First-principles data

According to DFT-r2SCAN, LiPd2F5 in P21/m has a formation enthalpy of -1.8 eV atom⁻¹.
At the r2SCAN+rVV10 level, EuF6Si in R-3, rhombohedral (remark: the magnetic order is undecided) shows a maximum on-site magnetic moment of 6.80 μB, a μ_0M_s of 0.79 T and a ferromagnetic stabilization energy relative to the lowest competing magnetic order of 0.0 meV per magnetic atom.
According to DFT-r2SCAN, LiSn intermetallic in I4_1/a, tetragonal has a calculated bandgap of 0.0 eV. As measured, LiSn (P2/m) has a band gap of 0 eV (metallic, no gap).
At the DFT-HSE06 level, Mg3WN4 in I4/mmm shows a formation enthalpy of -0.7 eV atom⁻¹.
According to DFT-HSE06, AgBiSe2 in P63mc has a calculated smallest direct gap of 1.22 eV.
At the DFT-r2SCAN level, the manganese cobalt hydride Mn2CoH5 in I4mm, tetragonal shows an atomic volume of 7 Å3/atom.
At the DFT-r2SCAN level, CaEuNH in R-3m (remark: the magnetic order is undecided) shows a magnetic moment of 1.8 μB per atom.
At the DFT-HSE06 level, BrFHg in Pnma, orthorhombic shows a calculated smallest direct gap of 3.31 eV.